Computed values

amorphous InGaZnO_x (In/Ga/Zn molar ratio 5/1/6), Ga atom (bonded to 4 O; 3.82 Å from the defect) at interstitial H (charge -1; as H on metal; nearest metals Zn at 1.6 Å, Zn at 1.9 Å, In at 2.0 Å, Zn at 2.2 Å and In at 3.4 Å) / r²SCAN (remark: not checked against measurements; a learned potential made the glass; usually not the lowest form at this charge; without the cell's charged background, about 0.2 eV higher per unit of positive charge; with the core hole its sign may differ) / initial-state Ga 1s binding-energy shift (relative to its element's mean in the defect-free film): -0.02 eV / initial-state Ga 1s binding-energy shift (relative to the same atom without the defect): 0.07 eV
(001)-oriented monoclinic P21/c HfO2 between two Ta-ended TaN(111) electrodes, short-circuited, 8 cation planes thick, clamped to the polar phase's lattice, twofold axis a along the polar phase's long axis, rock-salt TaN strained to fit the film, abrupt single-domain model / PBEsol with a finer k-mesh on r2SCAN+rVV10 geometries (remark: the same calculation in HSE06 missed its lab check) / electron barrier (mean of both interfaces): 0.51 eV / hole barrier (mean of both interfaces): 3.54 eV
a single Mo adatom on Al(111) with W in a quarter of its top layer / RPBE (remark: not checked against measurements; the adatom is partly embedded, or the surface buckles under it; the added element's arrangement is assumed) / hopping diffusion barrier in the easiest direction: 2.189 eV / barrier for exchange with a surface atom: 0.845 eV
reaction Si2Cl6* → 2 SiCl3* on Ni/Si-terminated NiSi(010) (axes b < a < c) / harmonic transition-state theory on RPBE//rev-vdW-DF2 (remark: a lower path, on which other bonds change too, may exist; DFT didn't follow the whole path; the reactant is unbound in this method, so this means little) / log10 of the forward rate constant in s⁻¹ (200 °C): 3.4 / log10 of the forward rate constant in s⁻¹ (300 °C): 5.0 / log10 of the forward rate constant in s⁻¹ (400 °C): 6.0
Ir [Fm-3m], randomly distributed substitutional Sn on Ir sites, 12.0 defects per 100 lattice sites, static lattice, directionally averaged / LDA + Kubo-Greenwood on PBEsol geometries / residual resistivity: 56.5 μΩ cm / residual resistivity per defect concentration: 4.7 μΩ cm per % of sites
zinc-blende InP [F-43m], interstitial In, net spin 0 μB at charge +3 and 1 μB at charge +2 / HSE06 + one-dimensional multiphonon theory (remark: other routes probably dominate; such values missed their lab check badly, and real capture can be far faster) / direct multiphonon capture cross-section at 300 K (electron capture at charge +3): 4.4e-20 cm² / direct multiphonon capture cross-section at 150 K (electron capture at charge +3): 3.1e-21 cm² / direct multiphonon capture cross-section at 450 K (electron capture at charge +3): 4.1e-19 cm² / direct multiphonon capture coefficient at 300 K (electron capture at charge +3): 1.8e-12 cm³/s / activation energy of the capture cross-section near 300 K (electron capture at charge +3): 0.13 eV
N on O's site with added H near the interface of amorphous SiO2 on amorphous InGaZnO4, 1.3 Å into the amorphous SiO2 from interface 1 / HISS (remark: one site in one model; not checked against measurements) / binding energy (positive if bound) relative to a free H atom (charge 0 before and after): 5.09 eV / binding energy (positive if bound) relative to a free H atom (Fermi level at mid-gap of amorphous InGaZnO4): 5.09 eV / binding energy (positive if bound) relative to a free H atom (Fermi level at the CBM of amorphous InGaZnO4): 4.01 eV
α-cristobalite SiO2(101) with 4.9 single silanols per nm², Si atom (in C6H18SbSi2Sn; bonded to 3 C and Sb; one of 2 alike) of the adsorbed product of the step O-SnCl* + Sb(SiMe3)3 → O-Sn(Sb(SiMe3)2)* + SiMe3Cl (earlier: SnCl2 binds at O-H and loses Cl as HCl), coverage 0.61 per nm² / r2SCAN ΔSCF on r2SCAN+rVV10 geometries (remark: not checked against measurements; the product may have lower forms; less sure, as electrons probably drifted into a level that the hole pulls down) / core-level Si 2p3/2 binding-energy shift (relative to Si bonded to 3 C and Sb in gaseous Sb(SiMe3)3): -0.19 eV / final-state (screening) part of the Si 2p3/2 shift (relative to Si bonded to 3 C and Sb in gaseous Sb(SiMe3)3): -0.52 eV